Computed values

Experimentally, bulk RuP4 (r, CdP4 type, P21/c) has a band gap of 0.38 eV (powder, 300 to 500 K, thermal gap, twice the resistivity activation energy, resistivity vs temperature). The (0 1 0) face of monoclinic ruthenium tetraphosphide (4.7-Å-thick slab) was studied in evGW0@PBEsol, where its computed band gap equals 0.88 eV.
The (1 1 0) face of HfPtCuIn in F-43m, #216 (9.1-Å-thick slab) was studied in r²SCAN, where its surface energy equals 1.56 J/m2.
The (0 1 0) face of Ca2AlTaO6 in P2_1/c, #14 (10.8-Å-thick slab) was studied in r²SCAN, where its ionization energy equals 6.13 eV.
The (1 0 0) face of CsMgBi in P4/nmm, #129 (5.0-Å-thick slab) was studied in PBEsol, where its ionization energy equals 2.64 eV.